Q: What does HSE06 give for a defect pair of Si-site Mg and O-site S in α-quartz silica in No. 154 (in its lowest form at each charge) (remark: the supercell may bias an open shell's anisotropy; not checked against measurements)?
A: The CTL (0/-1) referenced to the valence band edge, cell volume changed hydrostatically by -1.5% is 3.978 eV, the CTL (0/-1) referenced to the valence band edge, cell volume changed hydrostatically by +1.5% is 3.859 eV, the ε(0/-1) − E_VBM at -2% biaxial (001) strain is 4.184 eV, the ε(0/-1) − E_VBM at +2% biaxial (001) strain is 3.609 eV, the Fermi level above EV at which the stable charge state changes between 0 and -1, for the lowest-energy defect orientation at -1% strain under uniaxial stress along [100] is 3.981 eV and the Fermi level above EV at which the stable charge state changes between 0 and -1, for the lowest-energy defect orientation at +1% strain under uniaxial stress along [100] is 3.890 eV.

Task: estimate the binary-encounter-Bethe (BEB) theory on G0W0 levels//ωB97X-D3(BJ) result for gaseous Mo(NCMe)2 (name: bis(acetonitrile)molybdenum) (remark: not checked against measurements).
Answer: total electron ionization (EI) cross-section maximum 20.4 Å² and E(σ_max) for electron-impact ionization 72 eV

Task: estimate the r2SCAN result for O_i in an m-HfO2(001) stack with Ti3AlC(001) electrodes on both sides (4.7 Å from the electrode's outer plane at interface 1, in the monoclinic HfO2, 7.5×10¹³ per cm²) (remark: one site in one model; the defect moves or rebonds away from this site).
Answer: Bader charge transfer from defect to electrode, in electrons gained by the electrode -0.86, net atomic charge of O from Bader analysis -1.37 e and shortest bond length of the O atom, to Hf 2.070 Å

Q: What does PBEsol molecular dynamics give for one impact of a neutral 8 eV He atom on uncovered W(100) substrate (incident along the normal, on a line that passes 1.29 Å from W at the top and 1.64 Å from W at the top, slab at 0 K) (remark: not checked against measurements; the slab relaxed to another structure in this functional; one trajectory, not a mean)?
A: The no. of slab bonds still broken at the end is 0.00.

Q: What does BEEF-vdW on rev-vdW-DF2 geometries give for an ordered monolayer of the amine C18H39N (R-NH2 → RNH2*, R = octadecyl) on Ag(111) (clean surface) (3.97 molecules per nm², 2 per cell) (remark: not checked against measurements)?
A: The work function of the bare surface is 4.67 eV.

Task: estimate the binary-encounter-Bethe (BEB) theory on G0W0 levels//ωB97X-D3(BJ) result for gaseous GeH2FCl (name: chlorofluorogermane) (remark: not checked against measurements).
Answer: total ionization cross section at an incident electron energy of 200 eV 6.36 Å², total ionization cross section at an incident electron energy of 500 eV 3.78 Å² and total ionization cross section at an incident electron energy of 1000 eV 2.30 Å²

Q: What does HSE06 on r2SCAN geometries give for Zn substituting for Ga at an undissociated screw dislocation in cubic gallium arsenide in No. 216 (Burgers vector 1/2⟨110⟩, line along ⟨110⟩, core structure: glide set, reconstructed with a double period, one defect per 16.0 Å of line) (remark: the same calculation in r2SCAN missed its lab check in Si)?
A: The binding energy to the dislocation (positive = attractive) at a Fermi level 0.17 eV above the VBM is 0.97 eV and the binding energy to the dislocation (positive = attractive) at a Fermi level 1.16 eV above the VBM is 0.26 eV.

Q: What does r2SCAN give for As on N's site next to a vacancy of N in theta-TaN in P-6m2 (in the lowest form on its migration path) (remark: a rival form or path lies close; a doubtful electronic state; not checked against measurements)?
A: The algebraically smallest eigenvalue of Pij, the elastic dipole tensor (positive if the crystal expands) is 30.6 eV, the middle principal value of the elastic dipole tensor Pij (positive = expands the crystal) is 30.6 eV and the largest principal value of the elastic dipole tensor (positive for lattice expansion) is 31.5 eV.

Q: What does r2SCAN give for one fluorine atom captured by a single vacancy in cubic niobium in No. 229 (F next to 5 Nb)?
A: The lowest of the three local vibrational mode energies of F (host atoms fixed) is 29 meV, the F LVM energy (middle of 3 modes, fixed host) is 29 meV and the highest F vibrational frequency ħω in the rigid-lattice approximation is 38 meV.

Task: estimate the r2SCAN + T-matrix and Boltzmann transport result for interstitial P in cubic BAs in F-43m (charge +1, no free-carrier scattering, 1e20 defects/cm³) (remark: this method missed its lab check on dopants that give free carriers).
Answer: reduction in lattice thermal conductivity at room temperature 94 % and additional thermal resistivity at room temperature 11 m K/kW

Task: estimate the HSE06 on r2SCAN geometries result for a Ga atom (neighbours O at 1.80, 1.82, 1.90 and 1.99 Å; nearest metal Ga at 2.97 Å; 2.1 Å from the defect) at an O vacancy (charge +2; the missing O was bonded to 1 In and 2 Ga; nearest metals Ga at 2.1 Å, Ga at 2.2 Å, In at 2.9 Å, In at 3.3 Å and Ga at 3.4 Å) in amorphous In-Ga oxide (In:Ga = 1:2) (remark: such values missed their lab check; a learned potential made the glass; the sign means little, as η is near 1).
Answer: ⁷¹Ga C_Q -30.2 MHz and quadrupolar asymmetry 0.89

Q: What does r2SCAN give for an O atom (neighbours In at 2.05 Å (which has 5 O), In at 2.13 Å (4 O), In at 2.19 Å (5 O); 3.24 Å from the defect) at an O vacancy (charge 0; the missing O was bonded to 3 In and 1 Zn; nearest metals In at 2.0 Å, In at 2.1 Å, In at 2.5 Å, Zn at 2.8 Å and In at 3.0 Å) in a-InZnO (In:Zn = 2:1) (remark: such values missed their lab check; a learned potential made the glass; it may ionize in a larger cell)?
A: The ¹⁷O C_Q is 4.23 MHz and the quadrupolar asymmetry is 0.38.

Q: What does LC-ωPBE-D3(BJ)/SMD//B3LYP-D4 give for the aqueous cleavage of the Ti-N bond of TiF3-NHTi(OH)3 (a cluster model of the oxidised surface of a nitride of Ti) by HO2⁻ (keeping its O-O bond) (3 further explicit waters, etchant at 1 mol/L, a path on which the metal first binds the new group) (remark: this method missed its lab check; includes the metal's uptake of water; the metal may hold too few waters; forms with a further bridge, which can be much lower, were left out)?
A: The G(INT3) − G(separated reactants) at 25 °C with the bond intact and a new non-water group bound to the metal is -162.5 kJ/mol, the G(TS4) − G(separated reactants) for Ti-N cleavage at 25 °C is -133.6 kJ/mol and the relative Gibbs energy of the post-reaction complex (25 °C, separated reactants as zero) is -216.9 kJ/mol.

Q: What does LAK on r2SCAN geometries give for GaAlAs2 (space group P-4m2) with 12.5% of the Ga atoms replaced by Zn (1.4×10²¹ cm⁻³) (ordered alloy, periodic array of neutral dopants, at the undoped r2SCAN lattice, no spin-orbit coupling) (remark: the same calculation in HSE06 missed its lab check)?
A: The calculated shift in bandgap energy from the undoped to the doped crystal (host-like band edges) is 0.024 eV.

Task: estimate the HSE06 result for a defect pair of Ga-site Be and a vacant Ga site in beta-gallium oxide in No. 12 (charge -1, spin 1/2, on the Ga site with 4 O at a mean 1.84 Å and the Ga site with 6 O at a mean 2.00 Å, about C1 symmetry, nucleus: Ga with 5 O at 1.87 to 1.99 Å, part of the defect, 3.3 Å from the atom with the most spin) (remark: this charge is never the stable one; the ground state is unsure).
Answer: integrated spin magnetization in the atom's Voronoi volume -0.002 electrons and p-projected spin magnetization within the atom's PAW sphere -0.001 electrons

Q: What does ωB97M-V/C-PCM//B3LYP-D4 give for the aqueous oxidation of the Si-H bond of SiH(SiH3)2-H (a cluster model of silicon) by HO2⁻ (2 further explicit waters, etchant at 1 mol/L, multistep oxidation) (remark: this method missed its lab check; probably too high, as this functional overestimates saddles with a long O-O bond)?
A: The ΔG(25 °C) for separated reactants → TS2 (Si–H and O–O cleavage with H–O formation and H transfer) is 77.4 kJ/mol.

Task: estimate the PBEsol result for hexagonal Al3 Ir1 in No. 194 (Na3As-type structure, in shear on (0001) along [-12-10], other stresses relaxed).
Answer: true shear stress at a shear strain of 1.4% 0.76 GPa, true shear stress at a shear strain of 3.5% 1.88 GPa, true shear stress at a shear strain of 7% 3.67 GPa, true shear stress at a shear strain of 10.5% 5.34 GPa, true shear stress at a shear strain of 14% 6.97 GPa and true shear stress at a shear strain of 17.5% 8.22 GPa

Task: estimate the RPBE//r2SCAN+rVV10 result for the reaction Sb(CH3)3(g) → Sb(CH3)2* + CH3* (dissociative adsorption) at the two atoms of one dimer (bare Ge and bare Ge) on Ge(001)-(2×1) with all other surface sites capped by H (2.56 nm² cell) (remark: not checked against measurements; one fragment hasn't reached its own site; other bonds change too).
Answer: E(product) − E(separated reactants) -0.65 eV

Task: estimate the r2SCAN molecular dynamics result for the recoil ejection of MgF from the surface of MgO(100), initially bare, with O swapped for 2 F at 8.5 nm⁻² (kick along the outward normal to the group MgF as a whole with ligands that it shared with its neighbours, which has 3 Mg-F, 1 Mg-O and 1 F-Mg bonds to the surface and whose Mg is outermost, 1.41 nm² cell at 0 K, one trajectory after a recoil of 9.7 eV, the departing fragment being the kicked atoms with any ligands that hung on them, less any that have broken away).
Answer: backward pull on the departing fragment at 99.52 fs 2.58 eV/Å

Q: What does r2SCAN+rVV10 give for BCl3 on clean amorphous Al2O3 (coverage 0.90 per nm², intact) (remark: one small patch, and a learned potential made the glass; at best metastable, as a reacted form is lower in r2SCAN+rVV10; a bond of the surface opens)?
A: The d_min(Cl_ads-Al_surf) is 2.40 Å, the d_min(B_ads-O_surf) is 1.43 Å and the largest Δd(B-Cl) on adsorption is 0.229 Å.

Q: What does B3LYP-D4/C-PCM give for aqueous-phase scission of the Si-N linkage of the cluster Si(NH2)(OH)2-N(SiH3)2 (model for Si3N4) by HO2⁻, keeping the anion's O-O bond unbroken (3 further explicit waters, etchant at 1 mol/L, associative path) (remark: this method missed its lab check; ωB97M-V's Si-N barriers are far below those from measured etch rates)?
A: The increase in Gibbs energy at 25 °C across the pair of points setting the barrier in ωB97M-V is 63.4 kJ/mol.

Q: What does rev-vdW-DF2 give for SiHI2 adsorbed on Si-terminated MnP-type RhSi(011) (axes b < a < c) precovered with 4.4 PF3 per nm² (1.58 nm² cell) (remark: this method missed its lab check on clean surfaces; an adsorbed state may be short-lived)?
A: The ΔE_ads relative to the clean surface (positive = weaker adsorption) is 1.65 eV.

Q: What does r2SCAN+rVV10 give for the band of the bend of OH bonded to two Zr (the highest in wavenumber of 3 such; 2 modes per cell) at the reacting site before the step O-H* + HfCl4 → O-HfCl3* + HCl on hydroxylated (001) surface of monoclinic ZrO2 with 7.5 bridging OH groups per nm² (1.1 nm² cell) (remark: such values missed their lab check in r2SCAN+rVV10)?
A: The harmonic vibrational frequency (intensity-weighted average) is 1034 1/cm and the harmonic wavenumber after deuteration (H → D) is 750 1/cm.

Task: estimate the r2SCAN-D4/SMD//B3LYP-D4 result for the aqueous oxidation of the Si-As bond of SiF3-AsH2 (a cluster model of arsenic-doped silicon) by peracetic acid (3 further explicit waters, etchant at 1 mol/L, multistep oxidation) (remark: this method missed its lab check).
Answer: ΔG‡(25 °C, largest rise from reactants or any earlier minimum) 32.5 kJ/mol and log10 of the reaction rate per bond in 1/s from the Eyring equation at 25 °C with 1 M etchant 7.1